Simulation summary

compound  symmetry  theory  result
monoclinic KSb$_{2}$  C2/m  r2SCAN with spin-orbit coupling  band gap by r2SCAN with spin-orbit coupling 0.46 eV; topological band gap by r2SCAN 0.00 eV
trigonal BiSbCI$_{2}$  P3m1  r2SCAN with spin-orbit coupling  band gap by r2SCAN with spin-orbit coupling 0.20 eV
cubic ordered HgTe$_{0.75}$Se$_{0.25}$  P$\bar{4}$3m  r2SCAN with spin-orbit coupling  band gap by r2SCAN with spin-orbit coupling 0.00 eV
SnPo  R-3m  r2SCAN with spin-orbit coupling  band gap by r2SCAN with spin-orbit coupling 0.00 eV
monoclinic HfWAs$_{4}$  Cm  r2SCAN with spin-orbit coupling  band gap by r2SCAN with spin-orbit coupling 0.00 eV; topological band gap by r2SCAN 0.00 eV
tetragonal ThTe$_{2}$  P4/nmm  r2SCAN with spin-orbit coupling  band gap by r2SCAN with spin-orbit coupling 0.07 eV; topological band gap by r2SCAN 0.00 eV
rhombohedral Bi$_{2}$HgTe$_{4}$  R$\bar{3}$m  r2SCAN with spin-orbit coupling  band gap by r2SCAN with spin-orbit coupling 0.03 eV
tetragonal CaLa$_{2}$ThAs$_{4}$  P4/mmm  r2SCAN with spin-orbit coupling  band gap by r2SCAN with spin-orbit coupling 0.00 eV
CaSn2As2  R-3m  r2SCAN with spin-orbit coupling  band gap by r2SCAN with spin-orbit coupling 0.00 eV; topological band gap by r2SCAN 0.00 eV
tetragonal BaMgBiSb  P4/nmm  r2SCAN with spin-orbit coupling  band gap by r2SCAN with spin-orbit coupling 0.03 eV; topological band gap by r2SCAN 0.03 eV
orthorhombic TlCa$_{2}$BiTe$_{4}$  Pmmm  r2SCAN with spin-orbit coupling  band gap by r2SCAN with spin-orbit coupling 0.00 eV; topological band gap by r2SCAN 0.00 eV
Bi2Sb2Te2S  R-3m  r2SCAN with spin-orbit coupling  band gap by r2SCAN with spin-orbit coupling 0.04 eV
tetragonal SrCdBi$_{2}$  I4/mmm  r2SCAN with spin-orbit coupling  band gap by r2SCAN with spin-orbit coupling 0.00 eV; topological band gap by r2SCAN 0.00 eV
rhombohedral PbSb$_{2}$Te$_{4}$  R$\bar{3}$m  r2SCAN with spin-orbit coupling  band gap by r2SCAN with spin-orbit coupling 0.12 eV
CsRbSn2Bi2  P-6m2  r2SCAN with spin-orbit coupling  band gap by r2SCAN with spin-orbit coupling 0.13 eV; topological band gap by r2SCAN 0.13 eV
rhombohedral Ba$_{3}$Pb$_{2}$Se$_{2}$  R$\bar{3}$m  r2SCAN with spin-orbit coupling  band gap by r2SCAN with spin-orbit coupling 0.00 eV